Calculated properties

Mg6SiAl in P4/mmm; r2SCAN+SOC; formation enthalpy 0.02 eV/atom
Si3C in P3m1, under an applied pressure of 15 GPa; HISS; computed bandgap 0.00 eV
TiS (titanium monosulphide) in P6_3/mmc, -2.4% isotropic strain within the (10-10) plane; PBEsol (remark: without LO-TO splitting); maximum zone-center phonon frequency (no LO-TO splitting) 385 1/cm
Ruddlesden–Popper Sr3Ti2O7, shear strain of +1.5% between the [100] and [001] directions; RS-DDH; computed bandgap 3.82 eV; vs experiment: unstrained Sr3Ti2O7 (layered perovskite, I4/mmm): band gap 3.2 eV
SnO (tin(II) oxide) in Pca2_1, under an applied pressure of 4 GPa; r2SCAN+rVV10 (remark: doubtful: the cell's symmetry or starting geometry may have kept it from a lower structure); longest center-to-vertex distance in the Sn coordination polyhedron 2.256 angstrom; relative volume change -15.70 %
Li2PdIn in F-43m; r²SCAN; density ρ 6.080 g cm⁻³; mean distance to the closest neighbouring atom 2.753 angstrom; a 6.357 angstrom; ⟨dNN⟩ (Pd site, 8-fold coordination) 2.753 angstrom
Sc4Ti2MgZnN2 in I4/mmm; LDA (VWN); DOS within ~0.4 eV of EF 0.744 states/eV per atom
ICl (iodine(I) chloride) in P2_1/c; HSE06+D3(BJ); lowest Γ-point phonon frequency excluding acoustic modes (imaginary reported as negative) 26.92 1/cm